SiH3(NEt2) adsorbed on bare C54-TiSi2(001), coverage 0.64 per nm², intact; r²SCAN+rVV10 (remark: not checked against measurements; the thin slab distorts; the surface is metastable, as it has a lower form; a bond of the surface opens); ΔE_ads (negative means binding) -1.63 eV